MACE-MPA-0+D3(BJ) (machine-learned potential) run on tetragonal Sr2GeSiN4 (space group I-4) finished: lowest optical phonon at the zone centre (negative if imaginary) = 129.5 cm⁻¹